First-principles data

- Cu2Mo2O5 (P21/c): r2SCAN meta-GGA (remark: the magnetic order is undecided) largest site-resolved magnetic moment 0.36 μ_B, saturation magnetization 0.05 T, magnitude of the spin polarization at the Fermi level 31 %, energetic preference for ferromagnetism over the lowest-lying alternative ordering 0.0 meV per magnetic atom
- GeO5Ru2 (C2/c): r2SCAN meta-GGA volume 10.4 Å³ per atom